| Compound | Case | Method | Remark | lg(k_fwd/s⁻¹) at 200 °C | lg(k_fwd/s⁻¹) at 300 °C | lg(k_fwd/s⁻¹) at 400 °C |
|---|---|---|---|---|---|---|
| splitting of Ir(CH2CHCH2)(CO)3* into Ir(CO)3* and CH2CHCH2* on the (211) face of iridium with preadsorbed hydrogen at 5.5 × 10¹⁴ cm⁻² | simulation cell of 1.82 nm² in the surface plane | harmonic transition-state theory on r2SCAN+rVV10//rev-vdW-DF2 | the same calculation in rev-vdW-DF2 missed its lab check on clean surfaces' barriers; an adsorbed state may be short-lived; it may split as it lands; the barrier may be far too high, as the path may not begin at the reactant's lowest pose; may be too fast, as any rise to the separated fragments isn't counted | 8.6 | 9.3 | 9.7 |